Computed values

Within DFT-r2SCAN, purple plague (AuAl2) (Fm-3m) is found to have a cell parameter a of 6.005 Å, a theoretical density of 7.697 g/cm3, a mean nearest-neighbor separation of 2.600 Å, a min. Al–1NN distance of 2.600 Å and a longest Al–neighbour distance in the first coordination sphere of 2.600 Å. In the lab, it shows a = 6.01 Å (fluorite type) and a density of 7.5 g/cm³ (C1).
Within DFT-HSE06, ordered Hg0.5Zn0.5Se (Cm, No. 8) (-1.5% uniaxial strain along [11-20]) is found to have a cell parameter a of 7.193 Å, a b-axis lattice constant of 4.199 Å, a lattice parameter c of 7.306 Å, a theoretical density of 6.744 g/cm3, a mean nearest-neighbor separation of 2.517 Å and a min. Se–1NN distance of 2.458 Å.
K2NbRuO6 (Fm-3m) was studied in DFT-r2SCAN, where its cell parameter a equals 7.864 Å, its theoretical density equals 5.028 g/cm3 and its mean nearest-neighbor separation equals 2.116 Å.
Within DFT-r2SCAN, ZrNb2Ti3Ge2Si (Amm2, No. 38) is found to have a cell parameter a of 3.659 Å, a b-axis lattice constant of 11.98 Å, a lattice parameter c of 6.878 Å, a theoretical density of 6.542 g/cm3 and a mean nearest-neighbor separation of 2.616 Å.